reactant complex of the gas-phase protolysis WOCl4 + (CH3)3CNH2 → WO((CH3)3CNH)Cl3 + HCl, singlet / PW6B95-D3(BJ)//ωB97X-D3(BJ) (remark: not checked against measurements) / enthalpy at 298 K relative to the separated reactants -99.3 kJ/mol
dissociation of adsorbed CH₂CHNCH₂ into CH₂CNCH₂* and H* on Si-terminated NiSi₂(111) / harmonic transition-state theory on RPBE//rev-vdW-DF2 / log10 of the forward rate constant in s⁻¹ (200 °C) -0.1 / log10 of the forward rate constant in s⁻¹ (300 °C) 2.2 / log10 of the forward rate constant in s⁻¹ (400 °C) 3.9 / log10 of the backward rate constant in s⁻¹ (300 °C, per site at unit coverages) 7.0 / log10 of the reaction probability per collision from the gas (300 °C) -7.8